Computed values

a-HfO<sub>2</sub> (6.7 OH/nm²), surface Hf atom (bonded to 6 O, and to O of the adsorbate; 3.0 Å below the adsorbate-free surface's top heavy atom) beside the adsorbed product of the step O-H* + Ti(OiPr)4 → O-Ti(OiPr)3* + iPrOH, at a coverage of 0.84/nm²; r2SCAN on r2SCAN+rVV10 geometries (remark: one small patch, and a learned potential made the glass; the product may have lower forms); Bader atomic charge q(Hf) in the electronic ground state: 2.69 e; Bader charge on Hf in the core-hole state, including the charge of the hole: 2.82 e